First-principles data

| compound | system | functional | remark | E_bind vs. free atom (> 0 if bound) [eV] |
|---|---|---|---|---|
| a single Ru adatom on monolayer MoSe2 | unreacted with the surface | GGA-PBEsol | the same calculation in r2SCAN+rVV10 missed its lab check | 3.34 |